Computed values

Task: estimate the transition-state theory on r²SCAN+rVV10 result for the reaction O-H* + Ru(dmbd)(CO)3 → O-Ru(CO)3(dmbd·H)* (Ru(dmbd)(CO)3 = tricarbonyl(2,3-dimethylbutadiene)ruthenium) at a full inhibitor layer of trimethoxy(propyl)silane (bound by Si(nPr)(OMe)3 + H* → SiC5H13O2* + CH4O; 2.8 per nm²) on amorphous SiO2 surface bearing 4.1 OH groups per nm² (in-plane cell area 1.45 nm², pressure of the gas 10 Pa) (remark: not checked against measurements; from a constrained structure, not a true saddle; one patch of a glass that a learned potential made; the final products' energy is unknown; the slab has a lower form; with estimated vibrations).
Answer: log10 of the net rate per site in s⁻¹ at 150 °C, ignoring competing reactions -59.9, log10 of the net rate per site in s⁻¹ at 250 °C, ignoring competing reactions -49.1 and log10 of the net rate per site in s⁻¹ at 350 °C, ignoring competing reactions -41.8

Q: What does transition-state theory on rev-vdW-DF2//r²SCAN+rVV10 give for the reaction Hf(NEtMe)4 → HfC12H32N4* (in which the surface's N-Si bond parts; Hf(NEtMe)4 = tetrakis(ethylmethylamido)hafnium) on a-Si3N4 surface bearing 4.3 NH2 groups and 4.3 NH groups per nm² (in-plane cell area 2.33 nm², pressure of the gas 10 Pa) (remark: this method missed its lab check on sticking probabilities; its edge-sharing tetrahedra may be unusually reactive; one patch of a glass that a learned potential made; other bonds change too; the slab has a lower form; with estimated vibrations)?
A: The log10 of the net rate per site in s⁻¹ at 150 °C, ignoring competing reactions is -10.2, the log10 of the net rate per site in s⁻¹ at 250 °C, ignoring competing reactions is -9.2, the log10 of the net rate per site in s⁻¹ at 350 °C, ignoring competing reactions is -8.5 and the log10 of the net rate per site in s⁻¹ at 450 °C, ignoring competing reactions is -8.0.